Computed values

- GaInTe5 (Cmc21): BEEF-vdW (remark: doubtful: it includes the strain energy of another functional's geometry) ΔH_mix relative to Ga2Te5 (Cmc21) and In2Te5 (Cmc21) 3.618 meV/atom